Calculated properties

BaSr2Ga2Sn2 [Immm]
functional: r2SCAN
states at Fermi level with spin-orbit coupling: 0.28 per eV per atom

La₃Y₃Si₄ [Amm2, orthorhombic]
functional: r2SCAN
formation energy: -0.68 eV per atom

AcAgHg₂F₈ [I4̄m2, tetragonal]
functional: r2SCAN shifted to the HSE06 gap
refractive index at 589 nm (across c): 1.70
refractive index at 589 nm (along c): 1.69

AgScCl₄ [C2/m, monoclinic]
functional: HSE06
theoretical band gap: 3.14 eV

Li₃Mg₂RuO₆ [C2/m, monoclinic]
functional: r2SCAN + spin-orbit coupling
magnetic anisotropy constant: 0.65 MJ/m³
magnetic anisotropy energy: 0.44 meV per magnetic atom

Sr₂AlSnTe₅ [Cmc2₁, orthorhombic]
functional: r2SCAN+rVV10
resistivity times mean free path along worst axis: 352 ×10⁻¹⁶ Ω m²

YMn₄Ga₄Al₄ [I4/mmm, tetragonal]
functional: r2SCAN
states at the Fermi level: 0.46 per eV per atom

YBiO₄ [C2/c, monoclinic]
functional: r2SCAN
bulk modulus: 140 GPa

Ba₂NpSbS₆ [P4/mmm, tetragonal]
functional: HSE06
theoretical band gap: 0.00 eV

Au₃O₄ [P2₁/c, monoclinic]
functional: r2SCAN
log moment slope with log volume: -2.63
hydrostatic bulk modulus: 77.8 GPa

Rb2PtH4 [P42/mnm]
functional: r2SCAN
volume: 20.7 Å³ per atom

Ti4In3 [P63/m]
functional: r2SCAN
mean Bader charge (Ti): 0.64 e
mean Bader charge (In): -0.85 e